Calculated properties

BeB6C [C2/m] by r2SCAN meta-GGA => R(58.4 nm) from TDDFT 40.2 %, R(30.4 nm) from TDDFT 1.2 %, absorption length at 58.4 nm (TDDFT) 6.8 nm, absorption length at 30.4 nm (TDDFT) 52.4 nm
W2MoB6 [Cmcm] by r2SCAN meta-GGA => R(58.4 nm) from TDDFT 45.7 %, R(30.4 nm) from TDDFT 0.57 %, absorption length at 58.4 nm (TDDFT) 6.3 nm, absorption length at 30.4 nm (TDDFT) 19.5 nm
Re8OsPt [Pm] by DFT-LDA => R(58.4 nm) from TDDFT 43.3 %, R(30.4 nm) from TDDFT 0.29 %, absorption length at 58.4 nm (TDDFT) 4.0 nm, absorption length at 30.4 nm (TDDFT) 26.8 nm